Calculated properties

compound & symmetry & functional & result \\
\hline
TaNbS & P4/nmm & optB86b-vdW & average volume per atom 16.8 Å^3/atom \\
BaBiO(BO3) & C2/m & r²SCAN & ρ 6.75 g/cm³; formation energy ΔE_cp relative to the most competing phases 81 meV atom⁻¹; atomisation energy per atom 5.44 eV per atom \\